## Si<sub>2</sub>H<sub>6</sub> on hydroxylated rutile SnO<sub>2</sub>(110) (4.7 terminal OH, 4.7 bridging OH per nm²), coverage 0.78 per nm², reacted: split into 2 × SiH3 (on O), 1 Si-Si bond opened
rev-vdW-DF2//r²SCAN+rVV10 results
remark: not checked against measurements; electrons probably enter the slab's conduction band, so it's sensitive to the cell and method; depends on the slab's thickness; other products may be lower
reactive chemisorption energy, gas-phase reference (negative = exothermic): -1.77 eV

## the aqueous oxidation of the Si-Si bond of Si(SiH3)F2-SiH3 (a cluster model of silicon) by H2O2, 3 further explicit waters, etchant at 1 mol/L, multistep oxidation
DLPNO-CCSD(T)/CBS//B3LYP-D4 plus ωB97M-V/SMD solvation results
remark: this method missed its lab check
free energy of activation ΔG<sub>act</sub> (25 °C, max. rise from reactants or any prior minimum): 70.3 kJ/mol
log10 of the per-bond transition state theory rate in s⁻¹ at 25 °C in 1 M etchant: 0.5